Calculated properties

We ran r²SCAN+rVV10 on RbPd₂I₄ (Pmmm) and found that its maximum local magnetic moment is 0.25 μB, its magnetization is 0.00 T, its magnitude of the spin polarization at the Fermi level is 0.0 % and its E(lowest non-FM order) − E(FM) is -6 meV per magnetic atom.
When rhombohedral LaOF is calculated with HSE06, the computed band gap Eg is 5.86 eV.
We ran PBE on KLiS (P-6m2) and found that its ΔHf is -1.18 eV per atom.
When RbTlSbF₅ (Cm) is calculated with r²SCAN+rVV10, the ΔHf is -2.55 eV per atom.